Simulation summary

Formula  Case  Functional  Remark  Result
amorphous In-Ga oxide (In:Ga = 3:1)  O atom (bonded to 2 In and 1 Ga at 1.93 to 2.16 Å), defect-free, quenched sample 4  LAK on r²SCAN geometries  such values missed their lab check; a learned potential made the glass  ¹⁷O quadrupolar coupling constant C_Q 3.30 MHz
amorphous InGaZnO4 of low density (5.53 g/cm³)  O atom (bonded to 3 In and 1 Zn at 1.96 to 2.30 Å), defect-free, quenched sample 2  DFT (r2SCAN)  such values missed their lab check; a learned potential made the glass  ¹⁷O quadrupolar coupling constant C_Q -1.70 MHz; asymmetry parameter η of the electric field gradient tensor 0.28
amorphous Ga-Zn oxide (Ga:Zn = 5:1)  O atom (bonded to 2 Ga and 2 Zn; 3.51 Å from the defect) at an O vacancy (charge +2; the missing O was bonded to 3 Ga; nearest metals Ga at 2.3 Å, Ga at 2.3 Å, Ga at 2.6 Å, Ga at 2.8 Å and Ga at 3.5 Å)  LAK on r²SCAN geometries  such values missed their lab check; a learned potential made the glass  ¹⁷O quadrupolar coupling constant C_Q 3.60 MHz
amorphous In-Ga-Zn oxide (In:Ga:Zn = 3:2:1)  O atom (bonded to 2 In, 1 Ga and 1 Zn; 2.43 Å from the defect) at an O vacancy (charge 0; the missing O was bonded to 2 In and 2 Ga; nearest metals In at 1.9 Å, Ga at 2.2 Å, In at 2.3 Å, Ga at 2.4 Å and In at 2.9 Å)  LAK on r²SCAN geometries  such values missed their lab check; a learned potential made the glass  ¹⁷O quadrupolar coupling constant C_Q 2.98 MHz
amorphous In-Zn oxide (In:Zn = 1:5)  O atom (bonded to 3 In and 1 Zn; 2.77 Å from the defect) at an O vacancy (charge +2; the missing O was bonded to 3 In and 2 Zn; nearest metals In at 2.5 Å, In at 2.5 Å, Zn at 2.5 Å, In at 2.6 Å and Zn at 2.7 Å)  HSE06 on r²SCAN geometries  such values missed their lab check; a learned potential made the glass  ¹⁷O quadrupolar coupling constant C_Q 4.78 MHz
amorphous In-Ga-Zn oxide (In:Ga:Zn = 4:2:3)  O atom (bonded to 1 In, 1 Ga and 2 Zn; 3.21 Å from the defect) at an O vacancy holding one H (charge -1; as H on metal; the missing O was bonded to 2 In and 2 Ga; nearest metals In at 1.5 Å, Zn at 1.7 Å, In at 2.3 Å, Ga at 2.8 Å and Ga at 3.7 Å)  DFT (r2SCAN)  such values missed their lab check; a learned potential made the glass; metals trap two of the electrons, and in HSE06 such forms are almost never as stable as charge +1  ¹⁷O quadrupolar coupling constant C_Q 3.44 MHz; asymmetry parameter η of the electric field gradient tensor 0.46
amorphous In-Ga-Zn oxide (In:Ga:Zn = 10:1:1)  O atom (neighbours Ga at 1.81 Å (which has 4 O), In at 2.18 Å (7 O), In at 2.21 Å (6 O), In at 2.63 Å (5 O); 2.59 Å from the defect) at interstitial H (charge -1; as H on metal; nearest metals In at 1.9 Å, In at 2.0 Å, Ga at 2.8 Å, Ga at 3.0 Å and In at 3.1 Å)  HSE06 on r²SCAN geometries  such values missed their lab check; a learned potential made the glass; usually not the lowest form at this charge  ¹⁷O quadrupolar coupling constant C_Q 3.69 MHz; asymmetry parameter η of the electric field gradient tensor 0.44
amorphous Ga-Zn-O with Ga:Zn = 1:5  O atom (bonded to 1 Ga and 2 Zn; 2.57 Å from the defect) at interstitial H (charge +1; as a hydroxyl; nearest metals Zn at 2.6 Å, Zn at 2.7 Å, Zn at 2.8 Å, Zn at 3.0 Å and Zn at 3.0 Å)  DFT (r2SCAN)  such values missed their lab check; a learned potential made the glass; includes a lasting rearrangement of the glass  ¹⁷O quadrupolar coupling constant C_Q 4.14 MHz; asymmetry parameter η of the electric field gradient tensor 0.81
amorphous In-Ga-Zn oxide (In:Ga:Zn = 3:1:2)  O atom (bonded to 2 In and 1 Ga at 1.87 to 2.17 Å), defect-free, quenched sample 4  DFT (r2SCAN)  such values missed their lab check; a learned potential made the glass  ¹⁷O quadrupolar coupling constant C_Q 5.52 MHz; asymmetry parameter η of the electric field gradient tensor 0.39
amorphous In-Zn-O with In:Zn = 1:3  O atom (bonded to 3 In and 1 Zn; 3.45 Å from the defect) at an O vacancy (charge 0; the missing O was bonded to 2 In and 2 Zn; nearest metals Zn at 1.5 Å, In at 1.9 Å, In at 2.4 Å, Zn at 2.6 Å and Zn at 3.0 Å)  HSE06 on r²SCAN geometries  such values missed their lab check; a learned potential made the glass; it may ionize in a larger cell; includes a lasting rearrangement of the glass  ¹⁷O quadrupolar coupling constant C_Q 1.91 MHz
a-InGaZnO (In:Ga:Zn = 2:1:1)  O atom (bonded to 1 In, 1 Ga and 1 Zn; 3.32 Å from the defect) at interstitial H (charge -1; as H on metal; nearest metals Zn at 1.7 Å, In at 2.0 Å, Ga at 2.7 Å, In at 3.2 Å and In at 3.3 Å)  DFT (r2SCAN)  such values missed their lab check; a learned potential made the glass; usually not the lowest form at this charge  ¹⁷O quadrupolar coupling constant C_Q 4.79 MHz; asymmetry parameter η of the electric field gradient tensor 0.39
a-InGaZnO (In:Ga:Zn = 2:2:1)  O atom (bonded to 3 In and 1 Ga; 3.66 Å from the defect) at interstitial H (charge +1; as a hydroxyl; nearest metals In at 2.6 Å, Ga at 2.6 Å, In at 2.7 Å, Ga at 2.7 Å and Ga at 3.0 Å)  HSE06 on r²SCAN geometries  such values missed their lab check; a learned potential made the glass  ¹⁷O quadrupolar coupling constant C_Q 3.66 MHz